Formula; Space group; Functional; Remark; Result
Ca4Mn3SbO12; P-1; r²SCAN+U; metallic, and in good metals electrons carry most of the heat; "ratio of bulk modulus to shear modulus 1.98; longitudinal sound velocity v_L 7.81 km/s; speed of sound (transverse waves) 4.29 km/s; Debye-averaged speed of sound 4.78 km/s; Debye temperature 640 K; amorphous limit of the lattice thermal conductivity 1.8 W/(m·K)"
LiAgCu₂O₂; Ibam; DFT (r2SCAN); -; average volume per atom 12.1 A^3/atom